PBEsol on HSE06 geometries predicts that the Ti–Y complex (TiHf–YHf) in HZO (Pc, No. 7) (polar orthorhombic phase, Hf and Zr in alternate (001) planes, charge 0, spin 1/2, about C1 symmetry, nucleus: Y with 7 O at 2.14 to 2.55 Å, part of the defect, 4.67 Å from the atom with the most spin) (remark: hardly checked against measurements for such a metal; a lower, rearranged state exists; the isotropic part lacks core polarization) has an isotropic part of the ⁸⁹Y hyperfine tensor of -0.73 MHz and an anisotropic ⁸⁹Y hyperfine parameter b (A∥ = a + 2b) of -0.98 MHz.
r²SCAN on HSE06 geometries predicts that the Y–Li complex (Y_Hf–Li_i) in monoclinic hafnium oxide (P2_1/c, No. 14) (charge -1, spin 1/2, about C1 symmetry, nucleus: Y with 7 O at 2.16 to 2.33 Å, part of the defect, 3.51 Å from the atom with the most spin) (remark: hardly checked against measurements for such a metal; this charge is never the stable one; the isotropic part lacks core polarization) has an isotropic part of the ⁸⁹Y hyperfine tensor of 0.25 MHz and an anisotropic ⁸⁹Y hyperfine parameter b (A∥ = a + 2b) of -0.06 MHz.